Formula & Symmetry & System & Theory & Remark & Result \\
\hline
diffusion of the pair of substitutional Cl and a vacancy on Si sites in bulk C11b MoSi2 & - & - & RPBE & not checked against measurements & migration barrier E$_{m}$ 1.37 eV \\
TiC & Fm-3m & Nb migration by the interstitial mechanism & PBEsol on r²SCAN geometries & not checked against measurements & 3D migration barrier 2.77 eV; highest saddle-point energy along the Nb diffusion path relative to bulk Nb 10.86 eV; energy of the true interstitial relative to the lowest-energy configuration, in which it occupies a host site 1.21 eV; interstitial migration energy E$_{m}$ along a path that never takes a substitutional site 1.56 eV \\